Calculated properties

Task: estimate the DFT-r2SCAN result for a random alloy of SrO1.5N0.5 (I4/mmm).
Answer: ΔE_mix 120.3 meV/atom, regular solution parameter Ω 0.962 eV per shared site, spin magnetisation per atom 0.00 Bohr magnetons per atom, mass per unit volume 4.44 g cm⁻³ and unit-cell volume increase over the Vegard value 3.4 %

Task: estimate the r2SCAN+rVV10 result for a random alloy of Ge0.933Zn0.067Te (R3m).
Answer: ΔE_mix 2.0 meV/atom, regular solution parameter Ω 0.064 eV per shared site, mass per unit volume 6.10 g cm⁻³ and unit-cell volume increase over the Vegard value -0.7 %

Q: What does r2SCAN+rVV10 give for a configurationally random alloy of SnₓPt₁₋ₓSe₂ (x = 0.619) (P3̄m1)?
A: The ΔE_mix is -17.4 meV/atom, the regular solution parameter Ω is -0.222 eV per shared site, the spin magnetisation per atom is 0.00 Bohr magnetons per atom, the mass per unit volume is 6.83 g cm⁻³ and the unit-cell volume increase over the Vegard value is 1.9 %.

Q: What does DFT-r2SCAN give for a configurationally random alloy of Zr₆Fe₀.₇₅Pt₀.₂₅Sb₂ (P6̄2m)?
A: The ΔE_mix is 2.1 meV/atom, the regular solution parameter Ω is 0.101 eV per shared site, the mass per unit volume is 7.53 g cm⁻³ and the unit-cell volume increase over the Vegard value is -0.2 %.

Task: estimate the r2SCAN+rVV10 result for a configurationally random alloy of PbₓZn₁₋ₓTe (x = 0.733) (Fm3̄m) (remark: The cell didn't keep the structure that is given, since its atoms moved up to 1.1 Å from their sites, so its values are those of a distorted form).
Answer: ΔE_mix 20.1 meV/atom, regular solution parameter Ω 0.206 eV per shared site, mass per unit volume 7.56 g cm⁻³ and unit-cell volume increase over the Vegard value 5.5 %

Task: estimate the DFT-r2SCAN result for a random alloy of HfMn0.5Al1.5 (P63/mmc).
Answer: ΔE_mix -29.5 meV/atom, regular solution parameter Ω -0.236 eV per shared site, mass per unit volume 8.07 g cm⁻³ and unit-cell volume increase over the Vegard value 0.8 %

Task: estimate the DFT-r2SCAN result for a configurationally random alloy of (TiₓMg₁₋ₓ)₂Rh (x = 0.238) (I4/mmm).
Answer: ΔE_mix 36.3 meV/atom, regular solution parameter Ω 0.300 eV per shared site, mass per unit volume 5.40 g cm⁻³ and unit-cell volume increase over the Vegard value 1.3 %

Task: estimate the r2SCAN+U result for a random alloy of GdTi0.125Al0.875O3 (Pnma).
Answer: ΔE_mix 10.4 meV/atom, regular solution parameter Ω 0.473 eV per shared site, spin magnetisation per atom 1.37 Bohr magnetons per atom, mass per unit volume 7.37 g cm⁻³ and unit-cell volume increase over the Vegard value 0.3 %

Task: estimate the DFT-r2SCAN result for a configurationally random alloy of ZnSnₓGe₁₋ₓP₂ (x = 0.625) (I4̄2d).
Answer: ΔE_mix 9.6 meV/atom, regular solution parameter Ω 0.164 eV per shared site, mass per unit volume 4.40 g cm⁻³ and unit-cell volume increase over the Vegard value 0.1 %

Q: What does r2SCAN+rVV10 give for a configurationally random alloy of Cu₂Cd₀.₅Zn₀.₅GeTe₄ (I4̄2m)?
A: The ΔE_mix is 1.0 meV/atom, the regular solution parameter Ω is 0.033 eV per shared site, the mass per unit volume is 6.04 g cm⁻³ and the unit-cell volume increase over the Vegard value is 0.0 %.

Q: What does DFT-r2SCAN give for a configurationally random alloy of Gd₂TiRuO₇ (Fd3̄m)?
A: The ΔE_mix is 12.4 meV/atom, the regular solution parameter Ω is 0.273 eV per shared site, the mass per unit volume is 7.18 g cm⁻³ and the unit-cell volume increase over the Vegard value is 0.1 %.

Q: What does r2SCAN+U give for a random alloy of LaTi0.25Y0.75O3 (Pnma)?
A: The ΔE_mix is 21.1 meV/atom, the regular solution parameter Ω is 0.563 eV per shared site, the spin magnetisation per atom is 0.00 Bohr magnetons per atom, the mass per unit volume is 6.03 g cm⁻³ and the unit-cell volume increase over the Vegard value is 0.3 %.

Task: estimate the DFT-r2SCAN result for a random alloy of LuNb0.5Ta0.5O4 (C2/c).
Answer: ΔE_mix 0.3 meV/atom, regular solution parameter Ω 0.008 eV per shared site, mass per unit volume 8.79 g cm⁻³ and unit-cell volume increase over the Vegard value -0.1 %

Q: What does DFT-r2SCAN give for a random alloy of Hf0.75Zr0.25B2 (P6/mmm)?
A: The ΔE_mix is 0.9 meV/atom, the regular solution parameter Ω is 0.014 eV per shared site, the mass per unit volume is 9.89 g cm⁻³ and the unit-cell volume increase over the Vegard value is 0.0 %.

Q: What does DFT-r2SCAN give for a configurationally random alloy of (NbₓFe₁₋ₓ)₂O₅ (x = 0.9375) (C2/c)?
A: The ΔE_mix is 12.6 meV/atom, the regular solution parameter Ω is 0.755 eV per shared site, the spin magnetisation per atom is 0.05 Bohr magnetons per atom, the mass per unit volume is 5.22 g cm⁻³ and the unit-cell volume increase over the Vegard value is 0.1 %.

Q: What does DFT-r2SCAN give for a configurationally random alloy of Zn(AlₓGa₁₋ₓ)₂O₄ (x = 0.25) (Fd3̄m)?
A: The ΔE_mix is 4.2 meV/atom, the regular solution parameter Ω is 0.079 eV per shared site, the mass per unit volume is 5.82 g cm⁻³ and the unit-cell volume increase over the Vegard value is 0.0 %.

Task: estimate the DFT-r2SCAN result for a random alloy of Ag0.367Cu0.633AlO2 (R-3m).
Answer: ΔE_mix 12.6 meV/atom, regular solution parameter Ω 0.217 eV per shared site, mass per unit volume 5.60 g cm⁻³ and unit-cell volume increase over the Vegard value -0.1 %

Task: estimate the DFT-r2SCAN result for a configurationally random alloy of TiₓZr₁₋ₓSi₂ (x = 0.25) (Cmcm).
Answer: ΔE_mix 20.1 meV/atom, regular solution parameter Ω 0.322 eV per shared site, mass per unit volume 4.68 g cm⁻³ and unit-cell volume increase over the Vegard value 0.5 %

Task: estimate the DFT-r2SCAN result for a random alloy of Sr0.5Ba0.5Bi2Ta2O9 (I4/mmm) (remark: The cell didn't keep the structure that is given, since the atoms of one kind of site moved 0.47 Å together, so its values are those of a distorted form).
Answer: ΔE_mix -16.7 meV/atom, regular solution parameter Ω -0.935 eV per shared site, mass per unit volume 8.75 g cm⁻³ and unit-cell volume increase over the Vegard value 3.5 %

Q: What does DFT-r2SCAN give for a random alloy of LaSc0.5Pd0.5O3 (Pnma)?
A: The ΔE_mix is 5.7 meV/atom, the regular solution parameter Ω is 0.114 eV per shared site, the spin magnetisation per atom is 0.05 Bohr magnetons per atom, the mass per unit volume is 6.62 g cm⁻³ and the unit-cell volume increase over the Vegard value is 0.1 %.

Task: estimate the DFT-r2SCAN result for a random alloy of Sc2Ge1.8Si0.2O7 (C2/m).
Answer: ΔE_mix 1.1 meV/atom, regular solution parameter Ω 0.065 eV per shared site, mass per unit volume 4.13 g cm⁻³ and unit-cell volume increase over the Vegard value -0.1 %

Task: estimate the DFT-r2SCAN result for a random alloy of Sn0.738Si0.262O2 (P42/mnm).
Answer: ΔE_mix 88.6 meV/atom, regular solution parameter Ω 1.375 eV per shared site, mass per unit volume 6.46 g cm⁻³ and unit-cell volume increase over the Vegard value 0.4 %

Task: estimate the r2SCAN+rVV10 result for a random alloy of Mg0.378Zn0.622Te (F-43m).
Answer: ΔE_mix 15.8 meV/atom, regular solution parameter Ω 0.134 eV per shared site, mass per unit volume 4.91 g cm⁻³ and unit-cell volume increase over the Vegard value 0.0 %

Task: estimate the r2SCAN+U result for a configurationally random alloy of BaMo₀.₇Zr₀.₃(PO₄)₂ (P1̄).
Answer: ΔE_mix 1.2 meV/atom, regular solution parameter Ω 0.071 eV per shared site, mass per unit volume 4.04 g cm⁻³ and unit-cell volume increase over the Vegard value 0.0 %